Calculated properties

formula & symmetry & case & theory & remark & result \\
\hline
Si (elemental silicon) & Fd$\bar{3}$m & Mn on an interstitial site at the 90° Lomer dislocation, Burgers vector 1/2⟨110⟩, line along ⟨110⟩, glide plane (001), core structure: 5/7 ring, one defect per 15.4 Å of line & DFT-r2SCAN & this method missed its lab check; may be much too strong, as the cell's other dislocations add to the shear; the crystal between the cell's cores is strongly sheared & dislocation binding energy with the Fermi level at the middle of the band gap, positive if attractive, defect charge +1 in the bulk and 0 at the dislocation core 0.58 eV; dislocation binding energy of the defect with charge +1, positive if attractive 0.47 eV; dislocation binding energy of the defect with charge 0, positive if attractive 0.67 eV \\
α-aluminium oxide & R$\bar{3}$c & Hf incorporated on the Al sublattice paired with Zr incorporated on the Al sublattice, charge -2, atom: Zr with 6 O at 2.13 to 2.26 Å, 1 Hf at 2.52 Å and 1 Al at 2.70 Å, part of the defect & HSE06 ΔSCF on r2SCAN geometries & such values missed their lab check, which had only other elements & Zr 3d core-level binding energy shift relative to substitutional Zr on the Al site in charge state +1 -6.82 eV \\
freestanding Hf$_{0.5}$Zr$_{0.5}$O$_2$ membrane with (111) faces and 6 cation layers, derived from the monoclinic P21/c polymorph & - & Hf and Zr in alternate planes, bare, doped with 2 N for O and 1 O vacancy per 49 Å² cell, dopants in the middle layers & LDA on r2SCAN+rVV10 geometries & not checked against measurements & nitrogen doping energy ΔE for film + NH$_3$ → doped film + H$_2$O 3.206 eV per N; magnitude of the doping-induced change in the vacuum-level step 0.01 eV \\
normal spinel magnesium aluminum oxide & - & Pt in an interstitial position & DD-RSH-CAM & - & minimum Pt–O interatomic distance in charge state +5 1.95 Å; minimum Pt–O interatomic distance in charge state +2 1.88 Å; minimum Pt–O interatomic distance in charge state +1 1.87 Å; minimum Pt–O interatomic distance in charge state 0 1.88 Å; minimum Pt–Al interatomic distance in charge state -2 2.36 Å \\
α-cristobalite SiO$_2$(101) slab bearing 4.9 single silanols (≡Si-OH) per square nanometer of surface & - & band of the bend of OH bonded to Si (the lower in wavenumber of 2 such; one mode per cell) at the reacting site before the step O-Ru(EtCp)* + N2H4 → O-Ru(NHNH2)* + EtCpH (earlier: Ru(EtCp)(dmpd) binds at O-H and loses dmpd as Hdmpd; dmpd = 2,4-dimethylpentadienyl), cell covering 1.6 square nanometres & DFT-PBEsol & such values missed their lab check in r2SCAN+rVV10; another conformer than in r2SCAN+rVV10 & harmonic vibrational frequency 1001 cm^-1 \\
distorted, bare (100) slab of cubic TaN & - & F atom (bonded to C, and to Ta of the surface) of intact adsorbed CHF3, adsorbate coverage of 0.65 per nm² & r2SCAN on r2SCAN+rVV10 geometries & the thin slab distorts; the surface is metastable, as it has a lower form & ground-state Bader charge of F -0.69 e; final-state partial charge on F from Bader analysis, including the charge of the core hole -0.01 e; extra electrons in the adsorbate's Bader volumes with the core hole relative to the ground state (overestimate of charge transfer) 0.45 \\
Hf$_{0.5}$Zr$_{0.5}$O$_2$:Er (Pca2₁, 6.25% cation-site substitution, 1.56% of O sites vacant for charge balance) & - & (111) film, in-plane biaxial strain -2%, a single quasi-random Hf$_{15}$Zr$_{15}$Er$_2$O$_{63}$ configuration, best (lowest) unconstrained path found for reversing P in 32 f.u. & HSE06 on r2SCAN+rVV10 geometries & 4f levels left out & calculated electronic band gap (at the transition state) 4.79 eV \\
otherwise H-covered GaN(0001) & - & reaction B(C2H5)3(g) + NH2* → NH(B(C2H5)2)* + C2H6(g) (exchange with a surface group; the two bonds swap partners) at a surface Ga atom, H on three top atoms in four, a neighbouring Ga bears H, 1.05 nm² cell & rev-vdW-DF2//r2SCAN+rVV10 & not checked against measurements; the surface rearranged as it relaxed & adsorption energy before reaction (negative if bound) -0.98 eV; reaction energy after desorption of the gaseous product, relative to the separated reactants -0.90 eV; energy of reaction from isolated reactants to adsorbed products, before any product desorbs -1.32 eV; E$_{des}$ (product) 0.42 eV \\
amorphous Ga-Zn-O with Ga:Zn = 1:1 & - & Zn atom (bonded to 4 O; 3.60 Å from the defect) at an O vacancy (charge 0; the missing O was bonded to 2 Ga and 1 Zn; nearest metals Ga at 1.5 Å, Ga at 1.7 Å, Ga at 3.5 Å, Ga at 3.6 Å and Zn at 3.6 Å) & HSE06 on r2SCAN geometries & such values missed their lab check; a learned potential made the glass; includes a lasting rearrangement of the glass; the sign means little, as η is near 1 & zinc-67 quadrupolar coupling C_Q -15.3 MHz \\
Ta(110) (clean surface) & - & ordered monolayer of the carboxylic acid C12H24O2 (R-COOH → RCOO* + ½ H2, R = undecyl), molecules packed at 3.72 per nm², 2 to a cell & rev-vdW-DF2 & this kind of calculation missed its lab check; such tilts were far too large; a carboxylate has bent over, and binds through its carbon too & average angle between the molecular tails and the surface normal 50 deg \\
amorphous In-Zn-O with In:Zn = 5:1 & - & In atom (bonded to 5 O at 2.11 to 2.17 Å), pristine structure from quench run 7 & DFT-r2SCAN & such values missed their lab check, which had only other elements; a learned potential made the glass & QCC C_Q for In-115 189 MHz; electric field gradient asymmetry parameter 0.74 \\
gaseous AlMe2(nBu) & - & name: butyldimethylaluminium & G0W0@ωB97X-D3(BJ)//ωB97X-D3(BJ) & not checked against measurements & binding energy of the occupied level numbered 14 from the HOMO, degenerate sets counted once 23.1 eV; binding energy of the occupied level numbered 15 from the HOMO, degenerate sets counted once 25.3 eV \\
H at a subsurface interstitial site of the Al/Ru-terminated RuAl(110) surface & - & areal hydrogen concentration 1.3 nm⁻², lowest-energy configuration with the atom 2.15–4.3 Å below the surface & rev-vdW-DF2 & - & maximum host-atom displacement 0.12 Å; host-lattice strain energy 0.20 eV \\
SiCl$_2$(ads) → SiCl(ads) + Cl(ads) on Mo$_3$Si(110) (Si termination, F precoverage 14.8 nm⁻²) & - & 1.35 nm² of surface per periodic cell & RPBE//rev-vdW-DF2 & not checked against measurements; the surface itself rearranges; the layer rearranges into a lower form than its reference; the layer rearranges into a higher form than its reference, and a lower one may exist; the layer has a lower arrangement that the search missed; may include a further rebuilding of the surface & reaction energy at infinite separation of the adsorbed species 0.25 eV \\
vacuum-separated ZrO$_2$ (010) slab containing 6 cation planes and constructed from the non-centrosymmetric orthorhombic structure (space group Pca2_1) & - & polar along c, each face carrying 1 H$_2$O per 27 Å² surface cell & PBEsol on r2SCAN+rVV10 geometries & the same calculation in r2SCAN+rVV10 missed its lab check; the bare film is only metastable & energy of adsorption on the initially bare film, per H$_2$O (negative when energetically favoured) -1.731 eV \\
the gas-phase dissociative electron attachment e⁻ + Zr(OMe)4(NHMe2) → Zr(OMe)4⁻ + HNMe2 & - & - & r2SCAN-D4//ωB97X-D3(BJ) & not checked against measurements & thermochemical threshold at 0 K 1.05 eV \\
amorphous In-Zn-O with In:Zn = 1:2 & - & O atom (neighbours Zn at 1.94 Å (which has 4 O), Zn at 1.97 Å (4 O), Zn at 2.00 Å (4 O), In at 2.19 Å (4 O); 3.15 Å from the defect) at an O vacancy (charge 0; the missing O was bonded to 1 In and 3 Zn; nearest metals Zn at 1.6 Å, In at 1.6 Å, Zn at 2.2 Å, Zn at 2.8 Å and In at 3.3 Å) & LAK ΔSCF on r2SCAN geometries & not checked against measurements; a learned potential made the glass; it may ionize in a larger cell & O 1s BE shift vs. mean O BE of the defect-free film -0.27 eV \\
a-InGaZnO (In:Ga:Zn = 5:1:3) & - & Zn atom (bonded to 4 O; 1.76 Å from the defect) at an O vacancy (charge +2; the missing O was bonded to 2 In and 2 Zn; nearest metals Zn at 1.8 Å, Zn at 2.0 Å, In at 2.4 Å, In at 2.4 Å and Ga at 3.1 Å) & DFT-r2SCAN & not checked against measurements; a learned potential made the glass; includes a lasting rearrangement of the glass; without the cell's charged background, about 0.2 eV higher per unit of positive charge; with the core hole its sign may differ & initial-state Zn 1s core-level binding energy shift relative to the Zn average in the defect-free film 0.32 eV; initial-state zinc 1s core-electron binding energy minus that of the same atom without the defect 0.05 eV \\
VN & P-6m2 & interstitial Pd & RPBE on r2SCAN geometries & not checked against measurements; it pushes an atom of V off its site & solution energy of Pd relative to bulk Pd 12.49 eV \\
gaseous ScCl3(CO) & - & name: carbonyltrichloroscandium & binary-encounter-Bethe (BEB) theory on G0W0 levels//ωB97X-D3(BJ) & not checked against measurements & total electron-impact ionization cross section at the peak 16.3 Å²; incident electron energy at maximum ionization cross section 72 eV \\
gaseous RuCpCl(CO) & - & name: carbonylchloro(cyclopentadienyl)ruthenium & G0W0@ωB97X-D3(BJ)//ωB97X-D3(BJ) & not checked against measurements & binding energy of the occupied level numbered 13 from the HOMO, degenerate sets counted once 15.7 eV; binding energy of the occupied level numbered 14 from the HOMO, degenerate sets counted once 18.6 eV; binding energy of the occupied level numbered 15 from the HOMO, degenerate sets counted once 18.8 eV; binding energy of the occupied level numbered 16 from the HOMO, degenerate sets counted once 19.1 eV; binding energy of the occupied level numbered 17 from the HOMO, degenerate sets counted once 23.0 eV; binding energy of the occupied level numbered 18 from the HOMO, degenerate sets counted once 23.7 eV \\
amorphous Ga-Zn-O with Ga:Zn = 1:5 & - & Zn atom (bonded to 3 O and 1 H; to 4 O without the defect; 2.12 Å from the defect) at an O vacancy holding one H (charge +1; as H on metal; the missing O was bonded to 1 Ga and 2 Zn; nearest metals Ga at 1.7 Å, Zn at 1.9 Å, Zn at 2.1 Å, Ga at 3.2 Å and Zn at 3.2 Å) & HSE06 on r2SCAN geometries & such values missed their lab check; a learned potential made the glass & zinc-67 quadrupolar coupling C_Q 43.8 MHz \\
rutile germanium oxide & - & oxygen divacancy, charge +1, spin 1/2, about C2h symmetry, nucleus: O with 3 Ge at 1.87 to 1.92 Å, 4.45 Å from the atom with the most spin, mean of 2 alike & DD-PBE0 on HSE06 geometries & - & isotropic hyperfine parameter a for ¹⁷O -3.02 MHz; anisotropic ¹⁷O hyperfine coupling constant b (A∥ = a + 2b) -0.45 MHz; oxygen-17 quadrupole coupling constant (QCC) 7.96 MHz; net unpaired spin inside the atomic Voronoi polyhedron 0.003 electrons \\
Al(N(CH3)2)F adsorbed on Al-terminated D023-ZrAl3(110) & - & - & rev-vdW-DF2 & - & minimum adsorbate–surface Al–Zr distance 2.77 Å; shortest Al_ads–Al_surf distance 2.81 Å; minimum adsorbate–surface N–Al distance 2.01 Å; length of the Al–N bond in the adsorbed state 1.96 Å; length of the C–N bond in the adsorbed state 1.48 Å; length of the Al–F bond in the adsorbed state 1.69 Å \\
Al1 C1 Ta2 & P6$_3$/mmc & Pt incorporated on the Al sublattice & optB86b-vdW on r2SCAN geometries & not checked against measurements & dissolution energy of Pt with elemental bulk Pt and Al as reference states -0.26 eV \\
an O vacancy near the interface of HfO2 on GaAs(110) & - & 2.0 Å into the amorphous HfO2 from interface 1, the upper (110) face of GaAs against HfO2, at a site bonded to 3 Hf & DFT-HSE06 & one site in one model; a lower structure may be missing; this method missed its lab check & effective U for charge state +1 0.25 eV \\
Co$_2$Si (dicobalt silicide) & Pnma & Co randomly substituted for Si, defects on 3.1 out of 100 sites in the crystal or 9% of silicon positions, ferromagnetic start, no atomic motion, orientational average, majority and minority spins conducting in parallel & r2SCAN + Kubo-Greenwood on PBEsol geometries & the extrapolation to zero broadening is over 20% unsure; may be somewhat high, as the method gives the perfect crystal a resistivity too; spin mixing could raise it; unreliable and perhaps mostly an artifact, as the method gives even the perfect crystal a sizable resistivity; the host has few or slow carriers, so it may be off severalfold; functionals differ widely on it; any ferromagnetism of this host is weak, and may not be real; this functional tends to overestimate metals' moments & ρ$_{res}$ 57.1 micro-ohm cm; residual resistivity per unit defect concentration 18 μΩ cm per % of sites \\
Ta2N & P-31m & P trapped at a vacancy of N, the lowest of the inequivalent N sites, P next to 6 Ta & DFT-r2SCAN & - & Bader charge on P -1.68 e; Bader atomic volume of phosphorus 15.9 Å3 \\
system of one H$_2$ molecule and an unsupported graphene layer with a naphthalene-like C10 unit cut out and each of the 8 rim atoms functionalized with one H & - & - & rev-vdW-DF2 on r2SCAN+rVV10 geometries & r2SCAN+rVV10 missed its lab check on the few such cases measured; partly strain, at r2SCAN+rVV10's lattice constant & relative energy of the membrane-crossing TS (free gas + sheet = 0) 0.030 eV; translocation barrier measured from the physisorption minimum 0.091 eV \\
amorphous In-Ga-O with In:Ga = 1:5 & - & H atom (of a hydroxyl; nearest O at 0.979 and 1.77 Å; its O has Ga at 2.02 Å (which has 5 O), In at 2.11 Å (5 O)) at interstitial H (charge -1; as a hydroxyl; nearest metals Ga at 2.4 Å, Ga at 2.5 Å, In at 2.6 Å, Ga at 3.0 Å and Ga at 3.1 Å) & LAK on r2SCAN geometries & such values missed their lab check, which had only other elements; a learned potential made the glass; metals trap two of the electrons, and in HSE06 such forms are almost never as stable as charge +1 & ²H quadrupole coupling constant C_Q 0.244 MHz; electric field gradient asymmetry parameter 0.09 \\
bilayer of GaSe-type Ga2SSe (Se-Ga-Ga-S from the bottom) on ZrS2 in AbC CbbC stacking & - & site letters run upward, cations lowercase and anions uppercase, layers constrained to equal in-plane lattice constants & rev-vdW-DF2 & not checked against measurements & out-of-plane potential difference (top minus bottom, in vacuum) -46.5 mV \\
amorphous Ga-Zn oxide (Ga:Zn = 5:1) & - & Ga atom (bonded to 5 O at 1.88 to 2.03 Å), defect-free, quenched sample 8 & DFT-r2SCAN & such values missed their lab check; a learned potential made the glass & C_Q (e²qQ/h) of ⁷¹Ga 7.5 MHz; electric field gradient asymmetry parameter 0.41 \\